Computed values

With HSE06 hybrid DFT, we obtain for a (010) slab of ordered Ge0.75Si0.25 [Pmm2] (6.5-Å-thick slab passivated with hydrogen) a film thickness t between the outermost non-hydrogen atom centers of 4.016 Å and a closest contact distance among atoms other than hydrogen of 2.367 Å.

With PET-MAD-S 1.6 (machine-learned potential), we obtain for ordered AgAlS1.5Te0.5 [C2] a θD from elastic constants of 233.3 K.